Calculated properties

According to DFT-LDA, a nitrogen atom occupying a phosphorus lattice site in ordered ScP0.5As0.5 (space group R-3m, rhombohedral) (1 in 13) has a density of states N(E) averaged over approximately EF ± 0.4 eV of 0.170 states/eV per atom.
According to optB88-vdW, CV3(010) surface (space group Cmcm, orthorhombic) (12.6 Å film) has a density of states N(E) averaged over approximately EF ± 0.2 eV of 0.860 states/eV per atom.
According to r2SCAN meta-GGA, a neutral ruthenium antisite on the magnesium site in Ge2MgRu2 (space group P4/mbm, tetragonal) (30-atom cell, from the pure elements) has a defect formation enthalpy ΔHf of 0.60 eV.
According to PET-OMat-S (machine-learned potential), In substituting for Pb (site 1 of 6) in Pb6SSe2Te3 (space group P3m1) (1 in 18) has a ΔE_sub of 0.45 eV.
At the WC level, a sulfur atom occupying a carbon lattice site in α-C2Y (3.12% S) shows a density of states N(E) averaged over approximately EF ± 0.4 eV of 0.266 states/eV per atom.
At the r2SCAN meta-GGA level, a neutral gallium monovacancy (site 3 of 4) in As5Ga4In4P3 (space group Pm, monoclinic) (32-atom cell) shows an average outward breathing displacement of the defect's nearest neighbours of -0.124 Å and a largest displacement of a host atom of 0.343 Å.
According to DFT (PBEsol), Li2BaSiSSe3 (space group Cm) has a me* of 0.40 m_e.
At the RS-DDH level, P substituting for S (site 1 of 3) in HfSnS3Se (space group Imm2) (1 in 12) (remark: doubtful) shows a total spin moment per cell of 0.000 μB and a maximum atom-resolved spin moment of 0.001 μB.
According to DFT (PBEsol), a tin atom occupying an indium lattice site in Ag7Au3In2 (space group P2/m, monoclinic) (1 in 4) has a ΔE_sub of 0.00 eV.
At the OFR2 level, Al3Ca2Ir2 (space group C2/m, monoclinic) shows a density of states N(E) averaged over approximately EF ± 0.2 eV of 0.461 states/eV per atom.
At the mBEEF level, a niobium atom occupying a silicon lattice site in Ba3O5Si (space group I4/mcm, tetragonal) (1 in 4) shows a total spin moment per cell of 1.002 μB and a maximum atom-resolved spin moment of 0.656 μB.
According to r2SCAN+D3(BJ), AuPSr(100) surface (space group I4_1md, tetragonal) (10.7 Å film) has a density of states N(E) averaged over approximately EF ± 0.2 eV of 0.235 states/eV per atom.
According to r2SCAN meta-GGA, CTeY3(100) surface (space group Cmcm, orthorhombic) (7.6 Å film) (remark: doubtful: the average over energy may be far from the value at the Fermi level itself, and can even change the other way) has a density of states N(E) averaged over approximately EF ± 0.2 eV of 0.491 states/eV per atom.
At the HSE06 hybrid DFT level, Al3Rh2Ti(110) surface (space group P4/mmm, tetragonal) (8.3 Å film) (remark: doubtful: it includes the strain energy of another functional's geometry) shows an E_surf of 2.00 J m⁻².
At the HSE06+D3(BJ) level, a 2D form of SeTa2Te2 (space group C2/m, monoclinic) (2 layers) shows a calculated VBM–CBM gap of 0.00 eV.
At the HSE06 hybrid DFT level, a phosphorus atom occupying a sulfur lattice site in La6S2SbTe3 (space group C2/m, monoclinic) (1 in 6) (remark: doubtful: it includes the strain energy of another functional's geometry) shows a ΔE_sub of 0.67 eV.
According to DFT (PBEsol), a gallium atom occupying a tin lattice site in Fe2SnTa (space group Fm-3m, cubic) (1 in 8) (remark: not the ground state) has a ΔE_sub of -0.68 eV.
According to r2SCAN+D3(BJ), Mo4SSe6Te (space group P1, triclinic) has a density of states N(E) averaged over approximately EF ± 0.4 eV of 0.252 states/eV per atom and a mixing enthalpy with respect to P-1 Mo2Se3Te and P-1 Mo2Se3S of 1.875 meV per atom.
According to r2SCAN meta-GGA, La2Mn4RhB4 (space group Fmmm) has a magnetization M of 0.66 μ_B/atom.
At the DFT (PBEsol) level, an antimony atom occupying a tin lattice site in a sheet of O2Sn (1 in 12) (remark: doubtful) shows a total spin moment per cell of 0.500 μB and a maximum atom-resolved spin moment of 0.069 μB.
According to HSE06 hybrid DFT, B6Nb2Y(10-10) surface (space group P6/mmm, hexagonal) (14.1 Å film) (remark: doubtful: it includes the strain energy of another functional's geometry) has an E_surf of 3.90 J m⁻².
According to HSE06 hybrid DFT, Au2Cu3Sn (space group C2, monoclinic) has a density of states N(E) averaged over approximately EF ± 0.4 eV of 0.225 states/eV per atom.
At the HSEsol level, C8CrTa4WZr2 (space group P-1, triclinic) shows a magnetization M of 0.15 μ_B/atom.
At the DFT (PBEsol) level, Cd4MgS3SeTe (space group Cm, monoclinic) shows a volume of 26.8 Å^3/atom.